## gas-phase transition state leading from MoCl<sub>5</sub> + HOSiH<sub>2</sub>OSiH<sub>2</sub>OH to Mo(OSiH<sub>2</sub>OSiH<sub>2</sub>OH)Cl<sub>4</sub> + HCl, doublet path; path: proton relay through the neighboring OH; second reactant: a molecular model of a pair of neighbouring silanols; surface modeled: silica
ωB97X-D3(BJ) results
magnitude of the imaginary frequency: 118 cm-1
total Hirshfeld charge on the first reactant's atoms: -0.23 e
net spin population on the first reactant's atoms: 1.00